{"compound": "GaAlMn2Ir2Fe2", "space_group": "P-4m2", "method": "LDA", "DOS near EF (about ±0.4 eV) [states/eV per atom]": 1.096, "spin polarization near EF [%]": 17.06, "maximum spin magnetic moment on a single atom [Bohr magnetons]": 2.404}